Task: estimate the r²SCAN result for Y2Ir5P2 (space group R-3m).
Answer: G 98 GPa and modulus of elasticity 256 GPa